- the reaction TaBr5* → TaBr4* + Br* on Al-terminated Al3Ta(110) precovered with 5.0 C2H5 per nm², 1.4 nm² cell: rev-vdW-DF2 (remark: the layer rearranges into a higher form than its reference, and a lower one may exist) r(Ta···Br) of the scissile bond in the transition structure 3.63 Å, ν‡ (magnitude of the imaginary frequency, fixed slab) 19 cm-1, Q_ads^TS (Bader, net) -0.52 e, ΔE_ZPE‡ for the forward reaction -0.01 eV